Li3TaSe4 [I-42m] was studied in HSEsol, where its calculated band gap equals 3.1 eV.
CoNi3Se4 (cobalt nickel selenide) [P-43m] was studied in DFT-PBEsol, where its bulk modulus equals 50 GPa.
Within DFT-r2SCAN, Sr2ZrPt3Sb4 (strontium zirconium platinum antimonide) [P-4m2] is found to have a formation energy of -0.9 eV per atom.
Within PBEsol+DMFT, V2ZrCo3 [P4/mmm] is found to have a largest lasting moment of a d shell in the paramagnet of 0.721 μB, a largest instantaneous moment of a d shell of 1.883 μB and a mass enhancement of the quasiparticles of 1.757.
Within PBEsol+DMFT, orthorhombic CaVO3 [Pnma] (at 2 GPa) is found to have a calculated band gap of 0.0 eV.
Within DFT-HSE06, NaUSe4 [R-3m] (remark: doubtful: this method may have relaxed the cell to another structure than the given one) is found to have a density of states within about 0.2 eV of the Fermi level of 0.666 states/eV per atom.
intermetallic Nb3W7 [C2/m] was studied in DFT-PBEsol, where its calculated band gap equals 0.0 eV.
CH3N3O2Se [P-1] (at 6 GPa) was studied in r²SCAN+D3(BJ) (remark: without LO-TO splitting), where its highest zone-center phonon frequency equals 3232 cm⁻¹.
V2WMn2 [R-3m] was studied in MACE-MPA-0 (machine-learned potential), where its bulk modulus equals 217 GPa.
C28H16N2 [C2/c] (at 1.5 GPa) was studied in RS-DDH, where its calculated band gap equals 2.7 eV.
Within PET-OMat-S (machine-learned potential), intermetallic MnNi8Cu2 [C2/m] is found to have a formation energy of 0.0 eV per atom.
Within PBEsol+D3(BJ), SnTe2 (tin telluride) [Fd-3m] (remark: doubtful: it includes the strain energy of another functional's geometry) is found to have a formation energy of 0.0 eV per atom.
orthorhombic GeS [Pnma] was studied in DFT (LDA) (remark: doubtful), where its mean electron effective mass equals 0.28 electron masses.
intermetallic Au5Cu4Bi [P3m1] was studied in LDA+SOC (remark: doubtful: it includes the strain energy of another functional's geometry), where its formation energy equals 0.1 eV per atom.
Ca2Sc2O5 [C2/m] was studied in DFT-r2SCAN, where its formation energy equals -3.5 eV per atom.
Ruddlesden–Popper Sr3Ti2O7 [I4/mmm] (-1.5% biaxial strain in the (110) plane) was studied in DFT-r2SCAN, where its strain normal to the (110) plane equals 0.953 %.